We ran TPSSh on Pb2SnSSe2 [P-3m1] and found that its cell volume per atom is 27.8 Å³/atom.

We ran r2SCAN meta-GGA on Cs3RbN6Br2 [P4] and found that its lowest optical phonon frequency at Γ (imaginary shown as negative) is 41.65 cm^-1, its average electronic part of the relative permittivity is 2.672, its isotropically averaged refractive index n(λ → ∞) is 1.635 and its ne − no is -0.099.